Calculated properties

* a-InGaZnO4 at a low density of 5.53 g/cm³, O atom (bonded to 1 In, 1 Ga and 2 Zn; 2.51 Å from the defect) at an O vacancy holding two H (charge +2; as one H on metal and a hydroxyl; the missing O was bonded to 2 In, 1 Ga and 1 Zn; nearest metals Ga at 1.7 Å, Zn at 2.0 Å, In at 2.6 Å, In at 2.9 Å and Ga at 3.1 Å): LAK on r2SCAN geometries (remark: such values missed their lab check; a learned potential made the glass) C_Q (e²qQ/h) of ¹⁷O -3.24 MHz